crystal & symmetry & case & theory & remark & result & experimental value \\
\hline
AlCuMg₂Te₄ & I4̄2m, no. 121 & - & PET-OMat-S (machine-learned potential) & - & modulus of rigidity (Hill average) 16.93 GPa; Young's modulus (Voigt–Reuss–Hill average) 44.58 GPa; elastic stiffness c11 54.49 GPa; elastic stiffness c12 31.67 GPa; elastic stiffness c13 33.92 GPa; elastic stiffness c33 57.17 GPa & - \\
Cr₇V & I4/mmm, no. 139 & at 4 GPa & r2SCAN & - & dilatation ΔV/V -1.444 % & - \\
InCuHf & P6̄2m, no. 189 & +1% biaxial strain in the (0001) plane & r2SCAN & - & computed band gap 0.0 eV & - \\
MoW₂SiC₄ & P3m1, no. 156 & P3m1 order with 40% unlike pairs & optB88-vdW & - & average DOS within approximately ±0.4 eV of the Fermi level 0.561 states/eV per atom & - \\
2H graphite (carbon) & - & -0.75% uniaxial strain along [1-100] & MS2 & - & computed band gap 0.0 eV & unstrained C (graphite, P63/mmc): band gap = 0.0 eV (0 K) \\
YSiGe & P63/mmc & - & r2SCAN & - & cell volume per atom 20 A^3/atom & - \\
VSr₃N₃ & Cmcm, no. 63 & - & N12 & - & computed band gap 0.7 eV & - \\
NiLuC₂ & P4/nmm, no. 129 & - & PBEsol & - & formation energy per atom -0.3 eV atom⁻¹ & - \\
rubidium cobalt fluoride & P4/mmm, no. 123 & - & PET-OMat-S (machine-learned potential) & - & cell volume per atom 15 A^3/atom & - \\
Co₁₂Mo₂WTa & P6̄m2, no. 187 & - & PBEsol & - & cell volume per atom 11 A^3/atom & - \\
W₂Zr₂N₃ & C2/m, no. 12 & -1.6% uniaxial strain along [100] & PBEsol & - & average DOS within approximately ±0.2 eV of the Fermi level 0.261 states/eV per atom; strain energy per atom 2.906 meV per atom; uniaxial stress (+ tensile, − compressive) -4.921 GPa & - \\
Co₃Ti₂Y & P4/mmm, no. 123 & on the lattice of YHf2Co3 & EV93 & doubtful & magnetic moment per atom 0.3 μ_B/atom & - \\